{"formula": "the reaction Rh(EtCp)(cod)* → Rh(cod)* + (EtCp)* on Rh(211) precovered with 7.9 NH per nm²", "case": "1.78 nm² cell, cod: 1,5-cyclooctadiene", "xc": "RPBE//rev-vdW-DF2", "remark": "only an estimate, as no saddle converged; the reactant is unbound in this method, so this means little", "Ea from the adsorbed reactant [eV]": 2.66}